Calculated properties

formula	case	theory	remark	longitudinal Cartesian force constant between the bonded atoms [eV/Å²]
AlN(10-10) passivated with one NH2 group on every outermost Al and one H atom on every outermost N	band of the antisymmetric N-C stretch of CH3 bonded to N (the higher in wavenumber of 2 such; 2 modes per cell) at the reacting site after the step N-H* + Hf(NMe2)4 → N-Hf(NMe2)3* + HNMe2, 0.9 nm² cell	r2SCAN+rVV10	noisy force constants; the product may have lower forms	20.4